formula  space group  case  method  remark  result  measured
BiTaS4  Cm  neutral Ta vacancy, 36-atom cell, from the pure elements  LDA  doubtful: it includes the strain energy of another functional's geometry  E_f 4.81 eV  -
1T-PtS2  #164  free-standing 2D crystal, 3 layers  rev-vdW-DF2  -  average nearest-neighbour interatomic distance 2.400 Å; thickness d from the bottommost to the topmost atom 12.32 Å; mean interlayer d-spacing 4.924 Å  -
Bi2Te2S  -  free-standing 2D crystal  HSE06  -  ionization potential 5.98 eV  -
ordered CoGe0.5Si0.5  #4  (001)-oriented surface, 8.9 Å film  LDA  -  average nearest-neighbour interatomic distance 2.256 Å; separation of the film's two opposite outermost atomic planes 8.238 Å; minimum nearest-neighbour distance 2.183 Å  -
ordered Hf0.5Zr0.5Si0.5Ge0.5O4  #3  -  LDA  doubtful: it includes the strain energy of another functional's geometry  formation energy referenced to the C222 phases of HfZrSi2O8 and HfZrGe2O8 2.833 meV per atom  -
WIr3O8  #148  -  optB88-vdW  doubtful: it includes the strain energy of another functional's geometry  formation enthalpy -1.35 eV atom⁻¹  -
Sn3GeSi2  #44  (010)-oriented surface, 8.6 Å film, hydrogen-capped  PBE  -  electron affinity (EA) 4.07 eV  -
Re2N  #194  (10-10)-oriented surface, 7.4 Å film  PBE  -  average DOS within approximately ±0.2 eV of the Fermi level 0.619 states/eV per atom  -
layered LiCoO2  -  point defect Cd_{Li}, 1 in 7  PBEsol  -  lattice parameter along the a axis 2.860 Å; unit-cell edge length c 14.28 Å; doped-site bond distance d_avg, averaged over the 6 nearest neighbours 2.210 Å; volume change per atom 6.795 %  -
delta′-NbN  #194  (10-10)-oriented surface, 5.1 Å film  PBEsol  -  average DOS within approximately ±0.2 eV of the Fermi level 0.793 states/eV per atom  -
TiIrSi2  P21/m  -  PBEsol  -  lattice parameter along the a axis 4.642 Å; cell length b 3.991 Å; unit-cell edge length c 6.108 Å; density ρ 8.815 g/cm^3; average nearest-neighbour interatomic distance 2.427 Å; conventional unit-cell parameter β 99.50 °  -
ordered K2Se0.5Te0.5  #166  (11-20)-oriented surface, 11.1 Å film  HSE06@PBE  -  electron affinity (EA) 1.78 eV  -
Zr2NbC2N  #164  (10-10)-oriented surface, 11.2 Å film  r2SCAN+SOC  -  calculated bandgap energy 0.00 eV  -
ordered GeS0.25Se0.75  #26  -  PET-MAD-S 1.6 (machine-learned potential)  doubtful: it includes the strain energy of another functional's geometry  formation enthalpy -0.19 eV atom⁻¹  -
theta-Al2O3  -  (110)-oriented surface, 8.6 Å film  SevenNet-l3i5 (machine-learned potential)  -  surface energy 1.79 J/m2  Al2O3 (phase not stated): mean surface energy = 0.905 J/m² (face)
PdNiGe2  #11  (010)-oriented surface, 7.0 Å film  PBEsol  -  surface energy 1.50 J/m2  -